{"formula": "W2SnS3Se3", "sg": "Cm", "xc": "rev-vdW-DF2", "remark": "doubtful: it includes the strain energy of another functional's geometry", "formation energy [eV atom⁻¹]": -0.40}
{"formula": "SrSnWO6", "sg": "P312", "xc": "r2SCAN+D3(BJ)-ATM", "static εr": 15.1}
{"formula": "tetragonal CuNi₂Co₃", "sg": "P4/mmm", "case": "in the PtNi₂Co₃ lattice", "xc": "r2SCAN+rVV10", "average DOS within approximately ±0.2 eV of the Fermi level [states/eV per atom]": 0.674, "spin polarization around the Fermi energy [%]": -59.77, "maximum spin magnetic moment on a single atom [μ_B]": 2.026}
{"formula": "tetragonal Sr₂Ca₂Bi₂S", "sg": "I4/mmm", "case": "-1.5% [001] uniaxial strain", "xc": "DFT-PBEsol", "strain-induced change in total energy [meV atom⁻¹]": 1.981, "uniaxial stress (+ tensile, − compressive) [GPa]": -1.310}
{"formula": "tetragonal ScY₄N₅", "sg": "I4/m", "case": "in the ScIn₄N₅ lattice", "xc": "PET-MAD-S 1.6 (machine-learned potential)", "lowest Γ-point phonon frequency excluding acoustic modes (imaginary reported as negative) [1/cm]": 204.7}
{"formula": "triclinic CsRbHOCl", "sg": "P1", "xc": "GAM", "remark": "doubtful", "hole conductivity effective mass (directional harmonic mean) [m₀]": 2.516}
{"formula": "tetragonal BaSrCa₂Li", "sg": "P4/mmm", "xc": "hybrid DFT (HSE06)", "average DOS within approximately ±0.2 eV of the Fermi level [states/eV per atom]": 1.139}
{"formula": "tetragonal ordered In₀.₅Al₀.₅Sb", "sg": "P4̄m2", "case": "(001) plane strained biaxially by +2%, remaining dimensions unchanged", "xc": "hybrid DFT (HSE06)", "calculated band gap Eg [eV]": 0.89}
{"formula": "WMoTe4", "sg": "R3m", "xc": "DFT (LDA)", "atomic volume [A^3/atom]": 24.4}
{"formula": "orthorhombic Ca₂Mn₄N₂AsP", "sg": "Amm2", "xc": "AM05", "remark": "not the ground state; doubtful: it includes the strain energy of another functional's geometry", "formation energy [eV atom⁻¹]": -0.77}
{"formula": "monoclinic In₃Ga₃SSe₅", "sg": "Cm", "case": "ε_biax = +1.5% in the (001) plane", "xc": "SevenNet-0+D3(BJ) (machine-learned potential)", "atomic volume [A^3/atom]": 27.4}
{"formula": "triclinic TiNi₂Al₉", "sg": "P1̄", "xc": "hybrid DFT (HSE06)", "atomic volume [A^3/atom]": 14.7}
{"formula": "hexagonal ordered V₂Ga₀.₅Al₀.₅N", "sg": "P6̄m2", "xc": "PBEsol+DMFT", "largest persistent d-electron local moment in the paramagnet [μ_B]": 0.235, "largest instantaneous d-shell magnetic moment [μ_B]": 1.842, "m*/m_band": 1.328}
{"formula": "half-Heusler ZrRhSb", "xc": "DFT (r2SCAN)", "remark": "without LO-TO splitting", "highest-frequency Γ mode without LO–TO splitting [1/cm]": 207}
{"formula": "Ga4BP5", "sg": "I-4m2", "xc": "DFT (r2SCAN)", "formation energy [eV atom⁻¹]": -0.38}
{"formula": "BeMg3S4", "sg": "P-43m", "xc": "DFT-PBEsol", "Hill shear modulus [GPa]": 24.36, "Hill Young's modulus EH [GPa]": 65.10, "second-order elastic constant C11 [GPa]": 86.27, "second-order elastic constant C12 [GPa]": 56.26, "second-order elastic constant C44 [GPa]": 33.71, "maximum phonon frequency at Γ (simulation cell) [1/cm]": 478.0}
{"formula": "orthorhombic ordered Hf₀.₅Ti₁.₅N", "sg": "Imma", "xc": "HSE12+SOC", "atomic volume [A^3/atom]": 12.9}
{"formula": "Sr2Ag2AsPO8", "sg": "Amm2", "xc": "r2SCAN+D3(BJ)", "mean electronic dielectric constant ε∞": 3.308, "direction-averaged n(0)": 1.819}
{"formula": "monoclinic Cs₃RbAu₂HCl", "sg": "Pm", "xc": "DFT-PBEsol", "formation energy [eV atom⁻¹]": -0.58}
{"formula": "trigonal CaWF₆", "sg": "P312", "xc": "PET-MAD-S 1.6 (machine-learned potential)", "lowest Γ-point phonon frequency excluding acoustic modes (imaginary reported as negative) [1/cm]": 74.70}
{"formula": "In7AlN4P4", "sg": "P3m1", "xc": "PET-OMat-S (machine-learned potential)", "formation energy [eV atom⁻¹]": 0.02}
{"formula": "orthorhombic Ta₅VSe₄", "sg": "Cmmm", "xc": "rVV10", "Hill shear modulus [GPa]": 37.71, "Hill Young's modulus EH [GPa]": 97.28, "maximum phonon frequency at Γ (simulation cell) [1/cm]": 301.7, "E_mix (ref. Ta₃Se₂ and V₃Se₂, both I4/mmm) [meV atom⁻¹]": 6.790, "Poisson's ratio (Voigt–Reuss–Hill average)": 0.290}
{"formula": "tetragonal K₂CdCl₂Br₂", "sg": "I4/mmm", "xc": "hybrid DFT (HSE06)", "bulk modulus K [GPa]": 19}
{"formula": "Hg4PbSe4Te", "sg": "Imm2", "xc": "HSEsol", "calculated smallest valence-to-conduction band gap at the same k-point [eV]": 0.396}